Computed values

Crystal & Space group & Case & Theory & Remark & Result \\
\hline
β-gallium sesquioxide & C2/m & Be$_{\mathrm{Ga}}$-Be$_{\mathrm{Ga}}$ complex, -1 charge state, S = 1/2, on a 4-fold coordinated Ga site (mean Ga–O distance 1.84 Å) and a 4-fold one (mean Ga–O distance 1.84 Å), near-Cs symmetry & HSE & - & spin population summed over all Be atoms -0.02 electrons; spin population summed over all Ga atoms -0.01 electrons; spin population summed over all O atoms 1.03 electrons \\
wurtzite GaN & P63mc & Cd on Ga's site next to Mn on Ga's site, charge -1, spin 2, about Cs symmetry, nucleus: Ga with 4 N at 1.90 to 1.96 Å, 3.2 Å from the atom with the most spin, mean of 2 alike & HSE & the isotropic part lacks core polarization & ⁶⁹Ga isotropic hyperfine coupling 24.0 MHz; ⁶⁹Ga anisotropic hyperfine parameter b (A∥ = a + 2b) 1.54 MHz \\
a free-standing (110) film of 6 cation layers cut from tetragonal (P42/nmc) HfO2 & - & indexed on a 3.6 × 3.6 × 5.2 Å cell, with 1 NH3 taken up on each face per 26 Å² cell & PBEsol on r2SCAN+rVV10 geometries & not checked against measurements; it may have no barrier to the lower form; only metastable & surface energy γ (mean of both faces, relative to the crystal and free NH3 at 0 K) 1.14 J/m²; relative energy (references: bulk monoclinic P21/c and free NH$_3$, 0 K) 443.9 meV per cation \\
Cu substituting for Si at the coincidence interface of tetragonal MoSi2(110) with Si-terminated 3C-SiC(111) & - & one solute atom per 0.71 nm², matched at 4:9 surface cells, rotated by 0.1°, SiC strained by -2% and -2.3% & RPBE & the same calculation in r2SCAN missed its lab check; an idealized interface, with no sites tried inside the SiC; includes a transfer of charge that parted faces wouldn't have & Rice-Wang strengthening energy per solute atom (positive = strengthening, negative = embrittling), solute remaining on the SiC surface -0.08 eV \\